Calculated properties

the Bethe-Salpeter equation for an X-ray absorption spectrum (on r2SCAN's bands) gives (SF3)(BF4) (P21/m) a Bethe–Salpeter S 1s photoabsorption cross section at the lowest-energy peak of 1.48 Mb.
rev-vdW-DF2 predicts that AcI2 (I4/mmm, no. 139) has an average volume per atom of 38.0 Å3/atom.
r2SCAN+rVV10 gives CdAu2SnO4 (P2/m, no. 10) a B0 of 138 GPa.
r2SCAN gives a (103) slab of Na2ZnSn4Ge (I-42d, no. 122) (remark: perhaps lowered by a distortion) an E_surf of 0.54 J m-2.